| Compound | Space group | Theory | Result |
|---|---|---|---|
| tetragonal Pr₂RuOsP₂O₂ | P4̄m2, no. 115 | r²SCAN | shortest Os–P distance 2.33 Å; shortest Ru–P distance 2.33 Å; shortest Pr–O distance 2.35 Å |
| Li2PdF5 | Cmcm | r²SCAN shifted to the HSE06 gap | static refractive index n(0) 1.79; ε∞ 3.19; 589 nm refractive index 1.96; birefringence Δn at long wavelengths 0.501; Δn(589 nm) 0.854; direct-transition absorption onset at α = 1 × 10⁴ cm⁻¹ 3.03 eV |
| La6Ru2PtCl3 | C2/m | r²SCAN+rVV10 | mean interband ε″ (800–2500 nm) 14 |
| trigonal SrMnCr₂O₈ | P3̄m1, no. 164 | r²SCAN+U | average spin moment per Mn atom including induced moments 5 Bohr magnetons |